Simulation summary

Task: estimate the r²SCAN+rVV10 result for the (101) facet of AgCd₂InS₄ in I-42m, No. 121 (terminated by a half layer of Ag, with S beneath).
Answer: outer atoms move out from slab middle (Ag) -1.03 Å

Task: estimate the r²SCAN result for the (101) surface of Cu2ZnSnSe4 in I-42m (ending in half a plane of Zn over Se).
Answer: outer atoms move out from slab middle (Zn) -1.46 Å

Q: What does r²SCAN give for the (111) facet of rock-salt tantalum carbide in Fm-3m, No. 225 (terminated by a half layer of Ta, with C beneath)?
A: The outer atoms move out from slab middle (Ta) is -0.28 Å.

Task: estimate the r²SCAN result for the (001) facet of BaBiO(BO₃) in Pnma, No. 62 (Ba-terminated, with 2 O beneath).
Answer: outer atoms move out from slab middle (Ba) -0.15 Å